First-principles data

1. gas-phase ion-pair formation e⁻ + Nb(O)Me → NbO⁺ + CH3⁻ + e⁻: CCSD(T)//ωB97X-D3(BJ) (remark: not checked against measurements; some of this molecule's thresholds have a large triples correction) thermochemical reaction threshold ΔE(0 K) 9.68 eV
2. gas-phase ion-pair formation e⁻ + Co(allyl)(CO)2 → Co(CO)2⁺ + allyl⁻ + e⁻: ωB97M-V//ωB97X-D3(BJ) (remark: not checked against measurements; far from the other functionals) thermochemical reaction threshold ΔE(0 K) 8.55 eV